Calculated properties

Compound	Symmetry	Case	Method	Remark	Result
4H-silicon carbide	-	point defect Sc_Si, at the 2a Wyckoff position with 4 C nearest neighbours, average distance 1.88 Å	DFT-HSE06	a further charge may be stable; not checked against measurements	highest stable charge 0.00 e; lowest stable charge -1 e
amorphous InGaZnO₄	-	O atom (bonded to 4 In; 3.62 Å from the defect) at an O vacancy (charge 0; the missing O was bonded to 3 In and 1 Ga; nearest metals In at 1.9 Å, In at 2.0 Å, In at 2.5 Å, Ga at 2.5 Å and Ga at 2.9 Å)	DFT-r2SCAN	such values missed their lab check; a learned potential made the glass	quadrupole coupling C_Q of ¹⁷O -1.83 MHz; field-gradient asymmetry η 0.55
CHC* → CH* + C* on I/Ru(0001) (I precoverage = 5.9 nm⁻²)	-	1.02 nm² of surface per periodic cell	r2SCAN+rVV10//rev-vdW-DF2	not checked against measurements	reaction energy (each species adsorbed separately) -0.42 eV
cubic indium oxide	-	point defect Mn_In, charge 0, spin 2, on the In site with 6 O at a mean 2.19 Å, about C2 symmetry, nucleus: O with 3 In at 2.10 to 2.18 Å and 1 Mn at 2.30 Å, 2.3 Å from the atom with the most spin, mean of 2 alike	PBEsol on HSE06 geometries	-	isotropic ¹⁷O hyperfine coupling a -15.6 MHz; axial ¹⁷O hyperfine coupling b (A∥ = a + 2b) -1.28 MHz; quadrupole coupling eQVzz/h of ¹⁷O -1.08 MHz; net spin on the atom (in its Voronoi cell) 0.044 electrons
the gas-phase dissociation AsMe2(NCO) → AsMe(NCO) + CH3	-	-	CCSD(T)//ωB97X-D3(BJ)	not checked against measurements	bond dissociation energy at 0 K 2.72 eV
gaseous Hf(CF3)(OMe)3	-	name: trimethoxo(trifluoromethyl)hafnium	ωB97M-V//ωB97X-D3(BJ)	-	change in the cation's energy on relaxing from the neutral's geometry (the cation is rearranged) -1.46 eV
amorphous indium gallium oxide with an atomic In:Ga ratio of 1:5	-	Ga atom (bonded to 4 O; 2.91 Å from the defect) at an O vacancy holding one H (charge +1; as H on metal; the missing O was bonded to 1 In and 3 Ga; nearest metals Ga at 2.0 Å, In at 2.3 Å, Ga at 2.4 Å, Ga at 2.9 Å and In at 3.6 Å)	HSE06 on r2SCAN geometries	such values missed their lab check; a learned potential made the glass	quadrupole coupling C_Q of ⁷¹Ga 13.5 MHz
amorphous SiO2 with 4.1 OH per nm²	-	reaction (O)2Hf(NEtMe)2* + H2O → (O)2Hf(NEtMe)(OH)* + HNEtMe (co-reactant's ligand exchange; following O-H* + Hf(NEtMe)4 → O-Hf(NEtMe)3* + HNEtMe and then O-H* + O-Hf(NEtMe)3* → (O)2Hf(NEtMe)2* + HNEtMe; the grafted Hf is bonded to two O of the surface), 1.45 nm² cell	transition-state theory on ωB97M-V//r2SCAN+rVV10	r2SCAN+rVV10 missed its lab check on barriers; one patch of a glass that a learned potential made; the products lie above the transition state; the reference surface relaxed to a lower form	log10 of the rate constant of crossing the barrier in s⁻¹ (from the adsorbed state, 100 °C) 9.2; log10 of the rate constant of crossing the barrier in s⁻¹ (from the adsorbed state, 200 °C) 9.8; log10 of the rate constant of crossing the barrier in s⁻¹ (from the adsorbed state, 300 °C) 10.3; log10 of the rate constant of crossing the barrier in s⁻¹ (from the adsorbed state, 400 °C) 10.6
AlSb	F-43m	interstitial Ru	r2SCAN+rVV10	-	Bader charge of the Ru atom (defect charge +2) -0.51 e; Bader charge of the Ru atom (defect charge +1) -0.65 e; Bader charge of the Ru atom (defect charge 0) -0.72 e; Bader charge of the Ru atom (defect charge -2) -1.94 e
electron-attachment-induced fragmentation of vapor-phase SiHClBrI into SiHBrI⁻ and neutral Cl	-	-	ωB97M-V//ωB97X-D3(BJ)	not checked against measurements	thermochemical threshold energy at 0 K 1.83 eV
amorphous In-Ga-Zn oxide (In:Ga:Zn = 2:2:1)	-	O atom (bonded to 1 In, 1 Ga and 1 Zn; 3.15 Å from the defect) at interstitial H (charge -1; as a hydroxyl; nearest metals Ga at 2.3 Å, In at 2.5 Å, In at 2.7 Å, In at 2.9 Å and Zn at 3.2 Å)	DFT-r2SCAN	not checked against measurements; a learned potential made the glass; metals trap two of the electrons, and in HSE06 such forms are almost never as stable as charge +1; without the cell's charged background, about 0.2 eV higher per unit of positive charge; with the core hole its sign may differ	initial-state O 1s binding-energy shift (relative to its element's mean in the defect-free film) -0.05 eV; initial-state O 1s binding-energy shift (relative to the same atom without the defect) -0.37 eV
F-terminated bixbyite Y₂O₃(111) (3.1 F nm⁻²)	-	reaction YCl* + F* + HCl(g) → YCl2* + HF(g) at a top Y atom (originally bonded to 3 O and 3 F), simulation cell with a 1.94 nm² cross-section parallel to the surface	r2SCAN+rVV10	not checked against measurements; a state may be metastable	reaction energy of the ligand's uptake 0.06 eV
gaseous Co(tmeda)	-	name: (tetramethylethylenediamine)cobalt	binary-encounter-Bethe (BEB) theory on Hartree-Fock orbitals with an ωB97M-V threshold	not checked against measurements; its ionization threshold is unsure; Hartree-Fock's electronic state may differ from DFT's; a ground state's spin is unsure	electron-impact ionization rate coefficient (Maxwellian electrons, kT = 2 eV) 6.6e-15 m³/s; electron-impact ionization rate coefficient (Maxwellian electrons, kT = 3 eV) 2e-14 m³/s; electron-impact ionization rate coefficient (Maxwellian electrons, kT = 5 eV) 6e-14 m³/s; electron-impact ionization rate coefficient (Maxwellian electrons, kT = 10 eV) 2.1e-13 m³/s
gas-phase ion-pair formation e⁻ + SiHMeCl2 → SiHCl2⁻ + CH3⁺ + e⁻	-	-	r2SCAN-D4//ωB97X-D3(BJ)	not checked against measurements	thermochemical threshold energy at 0 K 11.65 eV
second intermediate state on the reaction path for Ti–O bond rupture by H₃PO₄ in water-solvated Ti(OH)₃-OTi(OH)₃ (cluster model for TiO₂)	-	3 further explicit waters, etchant at 1 mol/L, a path on which the metal first binds the new group; at this point: with the bond whole and a new group other than water on the metal	B3LYP-D4/C-PCM	-	Ti-O distance (bond to the leaving group) 1.793 Å
gaseous Si(CF3)Cl	-	name: chloro(trifluoromethyl)silicon	ωB97M-V without VV10//ωB97X-D3(BJ)	not checked against measurements	mean static electronic polarizability 8.72 Å³